Simulation summary

crystal & space group & functional & result \\
\hline
LiCaWF$_8$ & I-4, No. 82 & r2SCAN+U & m$_h$* (ab plane) 17 m_e \\
Cs2Li2CeSe4 & C2/m & r2SCAN+rVV10 & hole eff. mass (a direction) 0.85 m_e; b-axis hole effective mass 1.6 m_e; out-of-plane hole effective mass (⊥ ab) 2.1 m_e \\